Simulation summary

SOGGA predicts that the (001) face of In$_2$Se (indium selenide) in Cmcm (12.0 Å film) has a work function of 4.06 eV. r2SCAN gives the (010) face of VNiGe (vanadium nickel germanide) in P2$_1$/m (6.1 Å film) a work function of 4.70 eV. r2SCAN predicts that the (100) surface of Mn2ZrGe2 in I4/mmm (7.5 Å film) has a work function of 4.45 eV. vdW-DF-C09 predicts that the (110) face of FeCo$_5$ intermetallic in P4/mmm (5.2 Å film) has a work function of 4.48 eV. HSE06 gives the (110) face of TaCo intermetallic in Cmcm (4.2 Å film) a work function of 4.04 eV. TM gives the (110) face of Y$_4$CN in Imma (10.0 Å film) a work function of 2.77 eV. HSE06 gives the (010) face of ZrPt$_6$Zn$_5$ intermetallic in Cmmm (6.0 Å film) a work function of 4.62 eV. MS1 gives an isolated sheet of Zr$_2$SeTe$_3$ in Pm (2 layers) a work function of 4.92 eV. PBEsol gives the (11$\bar{2}$0) face of IrRhCoNi intermetallic in R3m (7.9 Å film) a work function of 4.72 eV. HISS gives the (100) face of LaRuGe (lanthanum ruthenium germanide) in P4/nmm (4.3 Å film) a work function of 3.39 eV. PBEsol gives V$_\text{Sb}^{0}$ (site 3 of 3) in a sheet of BiSbSeTe$_2$ (30-atom cell) (remark: doubtful: the cell, or its vacuum, may be too small for this result) a work function of 5.17 eV. r²SCAN+SOC gives the (110) face of Mg$_3$Sc$_4$Hf intermetallic in P4/mmm (6.8 Å film) a work function of 3.34 eV. r2SCAN predicts that the (100) face of Mn$_2$Fe intermetallic in C2/m (8.6 Å film) (remark: doubtful) has a work function of 3.96 eV. PBEsol gives the (001) face of Pt$_4$NiCu$_4$ intermetallic in I4/mmm (5.5 Å film) a work function of 5.25 eV. Experiment gives Au (Fm-3m) a work function of 5 eV. r2SCAN predicts that the (11-20) surface of Au in Fm-3m (10.3 Å film) has a work function of 4.97 eV. HSE06 predicts that a (10$\bar{1}$0)-oriented slab of Sr$_2$CaAg$_6$ intermetallic (about 7 Å thick ({11-20} on the underlying hexagonal axes), with Cd for the outermost Ag) has a work function of 3.39 eV. r2SCAN predicts that the (110) face of TiMoSi$_4$ (titanium molybdenum silicide) in C2/m (10.1 Å film) has a work function of 4.01 eV. HSE06 predicts that the (110) face of HfTa$_5$Mo$_4$ intermetallic in P4/mmm (6.8 Å film) has a work function of 4.71 eV. MS0 predicts that the (001) face of Nb$_5$Se$_4$ (niobium selenide) in I4/m (6.8 Å film) has a work function of 3.88 eV. SOGGA predicts that a (11$\bar{2}$0)-oriented slab of BaSrCuGe (barium strontium copper germanide) (about 9 Å thick (on the ordered crystal's own axes), with Ca for the outermost Ba) has a work function of 2.95 eV. r2SCAN gives the (100) surface of YCu4Zn2 in I4/mmm (15.9 Å film) a work function of 4.17 eV. HSE06 gives the (11$\bar{2}$0) face of YGaGe (yttrium gallium germanide) in P3m1 (6.2 Å film) (remark: doubtful: the cell's symmetry or starting geometry may have kept it from a lower structure) a work function of 4.17 eV. PBEsol predicts that a (110) film of Mg2ZrTi (about 8 Å thick, with Li for the outermost Mg) (remark: doubtful: the cells may be in different spin or electronic states, so their differences needn't come from the stated change) has a work function of 3.28 eV. HSE06 gives the (100) face of BaAu$_2$Ga$_2$ intermetallic in I4/mmm (9.1 Å film) a work function of 3.53 eV. HSE03 predicts that the (110) face of Sc$_2$NbZn intermetallic in P4/mmm (4.3 Å film) has a work function of 3.69 eV. r2SCAN predicts that the (001) face of NiAl$_{12}$ intermetallic in Im$\bar{3}$ (7.5 Å film) has a work function of 4.04 eV. LDA gives V$_\text{F}^{0}$ (site 1 of 3) in a sheet of In$_3$SeF$_7$ (33-atom cell) (remark: doubtful) a work function of 4.61 eV. LDA predicts that the (100) surface of Ni3Sb in I4/mmm (9.2 Å film) has a work function of 4.78 eV. BEEF-vdW predicts that the (001) face of Zr$_2$BN in Cmcm (8.0 Å film) has a work function of 3.50 eV. HSE06 gives the (10$\bar{1}$0) face of Zr$_2$TiAl$_3$ intermetallic in P6$_3$/mmc (4.7 Å film) a work function of 3.83 eV. mBEEF gives a (100) film of MgScHf (about 8 Å thick, with In for the outermost Mg) a work function of 3.42 eV. r²SCAN+rVV10 predicts that the (11$\bar{2}$0) face of LiCrSe$_2$ (lithium chromium selenide) in R$\bar{3}$m (3.7 Å film) has a work function of 4.81 eV.